{"compound": "HgZnCd₆Se₈", "space_group": "P1, triclinic", "method": "HSE06", "remark": "doubtful: it includes the strain energy of another functional's geometry", "alloy formation enthalpy from the Pc parent compounds Cd₃ZnSe₄ and Cd₃HgSe₄ [meV/atom]": -0.275}